Simulation summary

compound & space group & system & method & result \\
\hline
L12-ordered Pt3Co & - & - & r2SCAN & specific surface energy of the easiest face in its most favourable termination 1.46 J/m²; WF of the most easily formed facet in its most stable termination 5.61 eV \\
Cu2SrGeS4 & I-42m & - & r2SCAN+rVV10 & E_f -0.91 eV/atom \\
TlNi2Sc2 & Cmmm & - & r2SCAN & volume 17.6 Å3/atom \\
Y5Pt2 & C2/c & (11-1) surface & r2SCAN & surface energy γ 1.13 J/m² \\
SrFe2O6 & P-31m & - & r2SCAN & largest atomic magnetic moment 2.30 Bohr magnetons; magnetization 0.00 T; energetic preference for ferromagnetism over the lowest-lying alternative ordering -105 meV per magnetic atom \\
BiLiSi2O6 & C2/c & - & HSE06 & theoretical smallest direct gap 5.09 eV \\
Ti5C3Se2 & R-3m & - & r2SCAN & shear modulus of elasticity 134 GPa; E-modulus 325 GPa \\
InBiO4 & P2/c & - & r2SCAN+rVV10 & bulk modulus B0 149 GPa \\